DFT results

## monoclinic Ag2La2Ba2SeS5 (Cm)
MS1 results
remark: doubtful: it includes the strain energy of another functional's geometry
formation enthalpy: -1.7 eV atom⁻¹

## tetragonal ScZrSi2Bi2 (P4mm)
optB86b-vdW results
DOS within ~0.2 eV of EF: 0.475 states/eV per atom

## CuAu-type copper indium selenide
N12 results
total energy with respect to the I-42d structure: 3.18 meV atom⁻¹

## MoAlB4 (Immm)
r²SCAN results
V/N: 9 Å³ per atom

## trigonal Ga3InP2As2 (P3m1), pressure: 2 GPa
LDA results
remark: without LO-TO splitting
top zone-centre optical mode: 382 cm^-1

## cubic OsNbAs (F-43m)
GGA-PBEsol results
minimum optical phonon frequency ω_min at the Γ point (imaginary modes negative): 199.7 cm^-1

## InGaAl2P4 (Amm2), +1% biaxial strain in the (001) plane
EV93 results
theoretical Eg (direct): 1.808 eV

## hexagonal Hf3Zr3Ge2Si (P-62m)
HSE results
formation enthalpy: -0.8 eV atom⁻¹

## rhombohedral HgK2Rb2P2 (R-3m)
HLE17 results
average electron effective mass: 0.39 m0

## tetragonal Ga2FeSe4 (I-4)
r²SCAN results
remark: doubtful: the gap is so narrow that the bands may be crossed or inverted
theoretical energy gap: 0.1 eV

## tetragonal Pt4Mo (I4/m)
HSE results
V/N: 15 Å³ per atom

## tetragonal Li8Cr (I4/mmm)
AM05 results
DOS within ~0.2 eV of EF: 0.439 states/eV per atom
spin polarization P close to the Fermi level: -7.69 %
highest spin moment of any atom: 4.021 Bohr magnetons

## orthorhombic Ga4N3As (Pmm2)
HSEsol results
V/N: 13 Å³ per atom

## Ta2GaC MAX phase (P63/mmc)
WC results
DOS within ~0.2 eV of EF: 0.380 states/eV per atom

## tetragonal CuIr2Ag (P4/mmm), at the lattice parameters of RuIr2Cu
LDA results
DOS within ~0.2 eV of EF: 1.448 states/eV per atom
mean Fermi velocity ⟨vF⟩: 3.226 10⁵ m/s

## monoclinic CaBa2SiO (C2/m)
r²SCAN results
V/N: 28 Å³ per atom